Within hybrid DFT (HSE06), Au replacing Ir (4-fold site) in tetragonal GaIr5Mg2B2 (P4/mbm) (1 in 20) (remark: doubtful) is found to have a density of states within about 0.4 eV of the Fermi energy of 0.184 states/eV per atom.
The neutral O vacancy (next to 2 Sb) in trigonal YBa3Sb2O9 (P-3m1) (30-atom cell) was studied in DFT (r2SCAN), where its density of states within about 0.4 eV of the Fermi energy equals 0.067 states/eV per atom.
Within N12, the neutral Zr vacancy in hexagonal Cr3Zr2Si (P6_3/mmc) (36-atom cell) is found to have a density of states within about 0.4 eV of the Fermi energy of 0.957 states/eV per atom.
Within DFT (r2SCAN), a neutral Nb-on-Mo antisite in TaNbWMo (Cmm2) (36-atom cell) (remark: doubtful) is found to have a density of states within about 0.4 eV of the Fermi energy of 0.711 states/eV per atom.
Within DFT (r2SCAN), Li replacing Mo in α-MoB2 (1 in 18) is found to have a density of states within about 0.4 eV of the Fermi energy of 0.445 states/eV per atom.
Within r²SCAN+SOC, Bi replacing As (4-fold site) in tetragonal Pd4La2As3Te (P-4m2) (8.33% Bi) is found to have a density of states within about 0.4 eV of the Fermi energy of 0.441 states/eV per atom.
Within HSEsol, Fe replacing Cu in cubic InCu4Mg (F-43m) (1 in 16) is found to have a density of states within about 0.4 eV of the Fermi energy of 0.340 states/eV per atom, a spin polarisation in the vicinity of the Fermi level of -1.87 %, a net spin magnetization integrated over the cell of 2.679 μB and a largest local spin magnetic moment μ_spin of 3.084 μB.
Nb replacing Ta (site 3 of 3) in rhombohedral WTa3O6 (R3) (1 in 12) was studied in HSEsol (remark: doubtful: the cells may differ in a second way, such as a distortion that only some of them made, so their differences needn't come from the stated change), where its density of states within about 0.4 eV of the Fermi energy equals 0.120 states/eV per atom.
A neutral P-on-Au antisite in tetragonal AuPd3La2P4 (P-4m2) (40-atom cell) was studied in DFT (PBEsol), where its density of states within about 0.4 eV of the Fermi energy equals 0.355 states/eV per atom.
A neutral native Ru interstitial in tetragonal Ir3RuCa2Si4 (P-4m2) (40-atom cell) was studied in DFT-LDA, where its density of states within about 0.4 eV of the Fermi energy equals 0.414 states/eV per atom.
Within DFT (r2SCAN), tetragonal MoV2O6 (P4_2/mnm) is found to have a density of states within about 0.4 eV of the Fermi energy of 0.630 states/eV per atom.
Within DFT (r2SCAN), C replacing N in cubic MoN (Pm-3m) (1 in 12) is found to have a density of states within about 0.4 eV of the Fermi energy of 0.357 states/eV per atom.
hexagonal Pt2LaSrP2 (P6_3/mmc) was studied in DFT (r2SCAN), where its density of states within about 0.4 eV of the Fermi energy equals 0.299 states/eV per atom.
Within DFT (r2SCAN), Lu replacing La in hexagonal CuNiLa2Ge2 (P-6m2) (1 in 8) is found to have a density of states within about 0.4 eV of the Fermi energy of 0.625 states/eV per atom.
Within r²SCAN+D3(BJ), monoclinic NbTeS (P2/m) is found to have a density of states within about 0.4 eV of the Fermi energy of 0.512 states/eV per atom and an alloy formation enthalpy from the P-3m1 parent compounds NbTe2 and NbS2 of -5.943 meV atom⁻¹.
Sn replacing Al in AlTi2C MAX phase (P6_3/mmc) (12.5% Sn) was studied in hybrid DFT (HSE06), where its density of states within about 0.4 eV of the Fermi energy equals 0.267 states/eV per atom.